| Compound | Symmetry | System | Theory | Remark | Result |
|---|---|---|---|---|---|
| rhombohedral LiNbO3 | #161 | Si_Li | r2SCAN with HSE06 band edges + a polaron self-interaction correction | - | zero phonon line (hole capture at charge +2) 4.32 eV; relaxation energy (hole capture at charge +2) 0.66 eV; mean phonon energy (hole capture at charge +2) 87 meV; lower bound on the Huang Rhys factor (hole capture at charge +2) 7.6; classical barrier to nonradiative capture (hole capture at charge +2) 5.06 eV; emission width at 300 K (hole capture at charge +2) 0.58 eV |
| cubic Dy2O3 | - | Mo_Dy, at the 8a Wyckoff position with 6 O nearest neighbours, average distance 2.28 Å | HSE06 | - | zero phonon line (electron capture at charge +2) 2.85 eV; relaxation energy (electron capture at charge +2) 1.03 eV; mean phonon energy (electron capture at charge +2) 78 meV; lower bound on the Huang Rhys factor (electron capture at charge +2) 13.2; classical barrier to nonradiative capture (electron capture at charge +2) 0.81 eV; emission peak if radiative (electron capture at charge +2) 1.82 eV |
| zinc-blende SiC | - | Pb_C | r2SCAN with HSE06 band edges | - | zero phonon line (hole capture at charge 0) 1.29 eV; relaxation energy (hole capture at charge 0) 0.31 eV; mean phonon energy (hole capture at charge 0) 77 meV; lower bound on the Huang Rhys factor (hole capture at charge 0) 4.1; classical barrier to nonradiative capture (hole capture at charge 0) 0.76 eV; emission width at 300 K (hole capture at charge 0) 0.38 eV |
| tetragonal ZrO2 | #137 | Bi_Zr | r2SCAN with HSE06 band edges | this method missed its lab check on levels | zero phonon line (electron capture at charge +1) 3.43 eV; relaxation energy (electron capture at charge +1) 0.99 eV; mean phonon energy (electron capture at charge +1) 75 meV; lower bound on the Huang Rhys factor (electron capture at charge +1) 13.2; classical barrier to nonradiative capture (electron capture at charge +1) 1.51 eV; emission width at 300 K (electron capture at charge +1) 0.67 eV |
| rutile GeO2 | #136 | C_O | r2SCAN with HSE06 band edges | - | zero phonon line (hole capture at charge -1) 2.16 eV; relaxation energy (hole capture at charge -1) 0.81 eV; mean phonon energy (hole capture at charge -1) 71 meV; lower bound on the Huang Rhys factor (hole capture at charge -1) 11.4; classical barrier to nonradiative capture (hole capture at charge -1) 0.57 eV; emission width at 300 K (hole capture at charge -1) 0.60 eV |
| AlSb | - | Ni_Al | r2SCAN+rVV10 with HSE06 band edges | this method missed its lab check on levels | zero phonon line (electron capture at charge 0) 1.17 eV; relaxation energy (electron capture at charge 0) 0.17 eV; mean phonon energy (electron capture at charge 0) 24 meV; lower bound on the Huang Rhys factor (electron capture at charge 0) 6.8; classical barrier to nonradiative capture (electron capture at charge 0) 1.52 eV; emission width at 300 K (electron capture at charge 0) 0.23 eV |
| hexagonal BN | - | Mg_B | HSE06 | not checked against measurements | zero phonon line (electron capture at charge 0) 3.51 eV; relaxation energy (electron capture at charge 0) 0.66 eV; mean phonon energy (electron capture at charge 0) 125 meV; classical barrier to nonradiative capture (electron capture at charge 0) 3.10 eV; emission peak if radiative (electron capture at charge 0) 2.86 eV; emission width at 300 K (electron capture at charge 0) 0.68 eV |
| zinc-blende GeSi | #216 | Li_Ge | HSE06 | not converged with the cell's size; may be too deep | zero phonon line (hole capture at charge -2) 0.77 eV; relaxation energy (hole capture at charge -2) 0.11 eV; mean phonon energy (hole capture at charge -2) 32 meV; lower bound on the Huang Rhys factor (hole capture at charge -2) 3.5; classical barrier to nonradiative capture (hole capture at charge -2) 0.98 eV; emission peak if radiative (hole capture at charge -2) 0.66 eV |
| wurtzite ZnO | P63mc | interstitial Co | HSE06 | a lower state may be missing; this method missed its lab check on levels | zero phonon line (hole capture at charge +1) 2.36 eV; relaxation energy (hole capture at charge +1) 1.66 eV |
| alpha-Si3N4 | P31c | Be on Si's site, on the 6c site with 4 N neighbours at a mean 1.73 Å | HSE06 | - | zero phonon line (electron capture at charge -1) 4.50 eV; relaxation energy (electron capture at charge -1) 0.86 eV; mean phonon energy (electron capture at charge -1) 96 meV; lower bound on the Huang Rhys factor (electron capture at charge -1) 8.9; classical barrier to nonradiative capture (electron capture at charge -1) 3.89 eV; emission peak if radiative (electron capture at charge -1) 3.65 eV |
| hexagonal La2O3 | #164 | Ti_La | DD-RSH-CAM | this method missed its lab check on levels | zero phonon line (hole capture at charge 0) 4.57 eV; relaxation energy (hole capture at charge 0) 1.64 eV; mean phonon energy (hole capture at charge 0) 69 meV; lower bound on the Huang Rhys factor (hole capture at charge 0) 23.5; classical barrier to nonradiative capture (hole capture at charge 0) 1.32 eV; emission peak if radiative (hole capture at charge 0) 2.94 eV |
| 2H-MoSe2 | - | F_Se | r2SCAN+rVV10 with HSE06 band edges | this method missed its lab check on levels | zero phonon line (hole capture at charge 0) 0.79 eV; relaxation energy (hole capture at charge 0) 0.37 eV; mean phonon energy (hole capture at charge 0) 20 meV; lower bound on the Huang Rhys factor (hole capture at charge 0) 18.2; classical barrier to nonradiative capture (hole capture at charge 0) 0.12 eV; emission width at 300 K (hole capture at charge 0) 0.33 eV |